{"compound": "an Al vacancy near the interface of SiO2 on the polar faces of Al0.25Ga0.75N", "system": "5.8 Å into the Al0.25Ga0.75N from interface 1, the metal face, (0001), of Al0.25Ga0.75N against SiO2, at a site bonded to 4 N", "method": "HISS", "remark": "one site in one model; the same calculation in HSE06 missed its lab check", "0/-1 trap level above the Al0.25Ga0.75N valence band edge [eV]": 1.91}